Calculated properties

* amorphous oxide of Ga and Zn in the atomic ratio 1:5, Zn atom (bonded to 3 O and 1 H; to 4 O without the defect; 1.72 Å from the defect) at an O vacancy holding one H (charge -1; as H on metal; the missing O was bonded to 2 Ga and 1 Zn; nearest metals Ga at 1.4 Å, Ga at 1.6 Å, Zn at 1.7 Å, Zn at 3.2 Å and Zn at 3.3 Å): r²SCAN (remark: not checked against measurements; a learned potential made the glass; it may ionize in a larger cell; metals trap two of the electrons, and in HSE06 such forms are almost never as stable as charge +1; without the cell's charged background, about 0.2 eV higher per unit of positive charge; with the core hole its sign may differ) initial-state Zn 1s binding energy relative to the average for zinc in the defect-free film 0.34 eV, initial-state Zn 1s core-level binding energy shift relative to the same atom in the defect-free structure 0.49 eV
* amorphous multicomponent oxide with In, Ga and Zn cations in a mole ratio of 2:1:3, Zn atom (neighbours O at 1.95, 2.01 and 2.02 Å; H at 1.68 Å; nearest metal Zn at 2.67 Å; 1.68 Å from the defect) at interstitial H (charge -1; as H on metal; nearest metals Zn at 1.7 Å, Zn at 1.9 Å, Zn at 2.5 Å, Zn at 2.8 Å and Zn at 3.1 Å): r²SCAN (remark: not checked against measurements; a learned potential made the glass; usually not the lowest form at this charge; includes a lasting rearrangement of the glass; without the cell's charged background, about 0.2 eV higher per unit of positive charge; with the core hole its sign may differ) initial-state Zn 1s binding energy relative to the average for zinc in the defect-free film 0.47 eV, initial-state Zn 1s core-level binding energy shift relative to the same atom in the defect-free structure 0.30 eV
* amorphous oxide of In and Zn in the atomic ratio 1:2, Zn atom (bonded to 4 O; 3.90 Å from the defect) at an O vacancy with two H 4.3 Å away (charge 0; as two H on metals; the missing O was bonded to 4 In; the metals nearest to the vacant site are In at 2.2 Å, In at 2.7 Å, In at 2.7 Å, In at 2.9 Å and Zn at 3.0 Å): r²SCAN (remark: not checked against measurements; a learned potential made the glass; includes a lasting rearrangement of the glass; with the core hole its sign may differ) initial-state Zn 1s binding energy relative to the average for zinc in the defect-free film 0.11 eV, initial-state Zn 1s core-level binding energy shift relative to the same atom in the defect-free structure 0.00 eV
* amorphous oxide of Ga and Zn in the atomic ratio 1:2, Zn atom (bonded to 4 O; 3.21 Å from the defect) at an O vacancy holding one H (charge +1; as H on metal; the missing O was bonded to 2 Ga and 1 Zn; nearest metals Zn at 1.9 Å, Ga at 2.0 Å, Ga at 2.4 Å, Zn at 3.2 Å and Ga at 3.3 Å): r²SCAN (remark: not checked against measurements; a learned potential made the glass; without the cell's charged background, about 0.2 eV higher per unit of positive charge; with the core hole its sign may differ) initial-state Zn 1s binding energy relative to the average for zinc in the defect-free film 0.03 eV, initial-state Zn 1s core-level binding energy shift relative to the same atom in the defect-free structure 0.16 eV
* amorphous multicomponent oxide with In, Ga and Zn cations in a mole ratio of 5:1:6, Zn atom (bonded to 4 O; 2.74 Å from the defect) at two interstitial H from a split H2 (charge 0; as one H on metal and a hydroxyl; the metals nearest to either H are Zn at 1.7 Å, Zn at 1.8 Å, In at 2.7 Å, Zn at 2.7 Å and Zn at 2.7 Å): r²SCAN (remark: not checked against measurements; a learned potential made the glass; with the core hole its sign may differ) initial-state Zn 1s binding energy relative to the average for zinc in the defect-free film 0.21 eV, initial-state Zn 1s core-level binding energy shift relative to the same atom in the defect-free structure -0.04 eV
* amorphous oxide of In and Zn in the atomic ratio 1:5, Zn atom (bonded to 4 O; 3.87 Å from the defect) (the higher in shift of 2 such) at interstitial H (charge +1; as a hydroxyl; nearest metals Zn at 2.4 Å, Zn at 2.4 Å, Zn at 2.6 Å, Zn at 2.6 Å and In at 2.7 Å): r²SCAN (remark: not checked against measurements; a learned potential made the glass; without the cell's charged background, about 0.2 eV higher per unit of positive charge; with the core hole its sign may differ) initial-state Zn 1s binding energy relative to the average for zinc in the defect-free film 0.07 eV, initial-state Zn 1s core-level binding energy shift relative to the same atom in the defect-free structure 0.15 eV
* amorphous multicomponent oxide with In, Ga and Zn cations in a mole ratio of 1:1:4, Zn atom (bonded to 4 O; 3.44 Å from the defect) at interstitial H (charge -1; as a hydroxyl; nearest metals Zn at 2.5 Å, In at 2.6 Å, Zn at 2.9 Å, In at 2.9 Å and Zn at 3.4 Å): r²SCAN (remark: not checked against measurements; a learned potential made the glass; metals trap two of the electrons, and in HSE06 such forms are almost never as stable as charge +1; includes a lasting rearrangement of the glass; without the cell's charged background, about 0.2 eV higher per unit of positive charge; with the core hole its sign may differ) initial-state Zn 1s binding energy relative to the average for zinc in the defect-free film -0.48 eV, initial-state Zn 1s core-level binding energy shift relative to the same atom in the defect-free structure -0.12 eV
* amorphous In-Ga-Zn oxide (In:Ga:Zn = 1:3:6), Zn atom (bonded to 4 O and 1 H; to 4 O without the defect; 1.85 Å from the defect) at an O vacancy holding one H (charge +1; as H on metal; the missing O was bonded to 2 Ga and 2 Zn; nearest metals Zn at 1.8 Å, Ga at 1.9 Å, Ga at 2.4 Å, Zn at 2.4 Å and Ga at 3.5 Å): r²SCAN (remark: not checked against measurements; a learned potential made the glass; without the cell's charged background, about 0.2 eV higher per unit of positive charge; with the core hole its sign may differ) initial-state Zn 1s binding energy relative to the average for zinc in the defect-free film 0.46 eV, initial-state Zn 1s core-level binding energy shift relative to the same atom in the defect-free structure 0.20 eV